First-principles data

Task: estimate the r2SCAN+rVV10 result for Gd-doped wurtzite Ga0.75Sc0.25N with Gd on 12.5% of cation sites (σ = 0, single SQS configuration, Ga30Sc12Gd6N48).
Answer: mean in-plane Born effective charge of Ga (plane normal to c) 2.73 e, mean Born effective charge of gallium parallel to the c axis 2.82 e, mean in-plane Born effective charge of Gd (plane normal to c) 3.15 e, mean Born effective charge of gadolinium parallel to the c axis 3.55 e, mean in-plane Born effective charge of Sc (plane normal to c) 3.06 e and mean Born effective charge of scandium parallel to the c axis 3.38 e

Task: estimate the r2SCAN+rVV10 result for one Ta atom on free-standing monolayer 1T-TiS2 with two S vacancies, one in each face and as close as they can be (where it lands, in a periodic sheet of 46 atoms).
Answer: work function on the side with the atom 5.13 eV

Task: estimate the DFT-HSE06 result for wurtzite ZnO with Li on 16.7% of the cation sites and B on 16.7% of the cation sites (stress-free, one quasi-random Zn32Li8B8O48 cell) (remark: this method missed its lab check).
Answer: calculated VBM–CBM gap (counting any defect levels) 3.00 eV

Task: estimate the transition-state theory on rev-vdW-DF2//r2SCAN+rVV10 result for the reaction O-H* + HfCl4 → O-HfCl3* + HCl at a full inhibitor layer of ethanethiol (bound by EtSH + OH* → C2H5S* + H2O; 3.3 per nm²), less one molecule per cell, on a-HfO2 (6.7 OH/nm²) (1.19 nm² surface unit cell, gas-phase pressure of 10 Pa) (remark: not checked against measurements; one patch of a glass that a learned potential made; with estimated vibrations).
Answer: log10 of the forward rate constant from the adsorbed state (s⁻¹) at 250 °C 0.6

Task: estimate the rev-vdW-DF2 result for O diffusion into the Al-terminated Al3Ti(110) surface (initial state: most stable subsurface site down to 2.15 Å, final state: most stable site 2.15–5 Å deep, moving atom: the most weakly adsorbed of 7 O per cell (10.0 nm⁻²), others remain adsorbed) (remark: not checked against measurements; the layer reconstructs the surface, and other reconstructions may be lower; metastable, as a structure with another adatom moved lies lower).
Answer: overall activation barrier Ea (not ZPE-corrected) 1.42 eV

Task: estimate the ωB97M-V//ωB97X-D3(BJ) result for the gas-phase dissociative electron attachment e⁻ + EtCHO → C2H5 + HCO⁻ (parent molecule: propanal) (remark: not checked against measurements).
Answer: reaction threshold energy from thermochemistry at 0 K 3.19 eV

Q: What does r2SCAN+rVV10 give for Mo(CO)6 on the bare (111) surface of bixbyite Y2O3 (molecular adsorption, coverage 0.52 nm⁻²)?
A: The Bader charge on the adsorbate (net, positive for electron loss) is -0.36 e and the vacuum level shift upon adsorption is 0.31 eV.

Q: What does RPBE ΔSCF on r2SCAN+rVV10 geometries give for a surface Ru atom (bonded to 2 H and 9 Ru, and to Br of the adsorbate; level with the adsorbate-free surface's top heavy atom; one of 3 alike) beside adsorbed atomic Br on H-covered Ru(0001) (θ = 1 ML, fcc sites) (at a coverage of 0.99/nm²) (remark: a bond of the surface opens)?
A: The Ru 3d5/2 core-level binding energy relative to EF (calibrated against one experimental peak) is 279.85 eV and the binding energy offset of the ruthenium 3d5/2 photoemission peak from the substrate's own peak is -0.14 eV.

Task: estimate the DFT-r2SCAN result for a free-standing (111) nanofilm (thickness 3.07 nm) of CoSi2 in Fm-3m (30 atomic planes, both surfaces ending in Si 0.77 Å above the adjacent Co plane as cut) (remark: not checked against measurements).
Answer: formation energy per atom relative to the parent bulk crystal at 0 K 0.086 eV atom⁻¹ and effective surface energy γ_eff at 0 K (excess energy per nominal area) 1.69 J m-2

Task: estimate the HSE06 on r2SCAN geometries result for an O atom (neighbours Zn at 2.05 Å (which has 4 O), In at 2.09 Å (5 O), In at 2.19 Å (4 O); 2.15 Å from the defect) at an O vacancy (charge +1; the missing O was bonded to 4 In; nearest metals In at 1.7 Å, In at 2.2 Å, In at 2.3 Å, In at 2.4 Å and Zn at 3.7 Å) in In-Ga-Zn oxide (amorphous, 5:1:6 metal atomic ratio) (remark: not checked against measurements; a learned potential made the glass; it may ionize in a larger cell; this form is never the stable one in HSE06).
Answer: ¹⁷O Fermi contact term -94.0 MHz, smallest-magnitude principal component of the oxygen-17 hyperfine interaction -83.0 MHz, principal value of A(¹⁷O) with the second-largest magnitude -83.0 MHz and principal ¹⁷O hyperfine coupling constant of largest magnitude -117 MHz

Task: estimate the r2SCAN molecular dynamics result for a primary O recoil in Al2O3 (corundum structure, PKA coordinated by 4 Al, 190-atom supercell, T = 0 K, recoil away from a neighbor about 3° off that bond axis, 45° from the direction to a bonded neighbor, 60° from the c axis, impact parameter 1.0 Å with the O atom 4.5 Å ahead, single trajectory at a PKA energy of 35.7 eV).
Answer: primary knock-on atom (PKA) kinetic energy Ek at a simulation time of 2.71 fs 32.56 eV, primary knock-on atom (PKA) kinetic energy Ek at a simulation time of 3.81 fs 29.71 eV, primary knock-on atom (PKA) kinetic energy Ek at a simulation time of 5.52 fs 24.35 eV, primary knock-on atom (PKA) kinetic energy Ek at a simulation time of 8.69 fs 16.76 eV, primary knock-on atom (PKA) kinetic energy Ek at a simulation time of 12.51 fs 14.56 eV and primary knock-on atom (PKA) kinetic energy Ek at a simulation time of 18.45 fs 12.50 eV

Task: estimate the ωB97M-V/C-PCM//B3LYP-D4 result for the aqueous cleavage of the Zn-O bond of Zn(OH)(H2O)2-OZn(OH)(H2O)2 (a cluster model of an oxide of In, Ga, Zn or Sn, such as IGZO or ITO) by Cl⁻ (3 added explicit waters, c(etchant) = 1 mol/L, via initial addition of the new group to the metal) (remark: this method missed its lab check; includes the metal's uptake of water; the metal may hold too few waters; forms with a further bridge, which can be much lower, were left out).
Answer: ΔGRC relative to isolated reactants (T = 25 °C) -9.1 kJ mol⁻¹, first transition-state free energy referenced to the reactants at infinite separation (zinc–chlorine bond formation, 25 °C) 3.4 kJ mol⁻¹, Gibbs free energy of the intermediate (bond intact, new non-water ligand on the metal) relative to the separated reactants at 25 °C -33.5 kJ mol⁻¹, Gibbs free energy of TS2 (Zn–O bond cleavage with H transfer) relative to the separated reactants at 25 °C -5.4 kJ mol⁻¹ and Gibbs energy ΔG of the post-reactive complex relative to the reactants at infinite separation (25 °C) -25.7 kJ mol⁻¹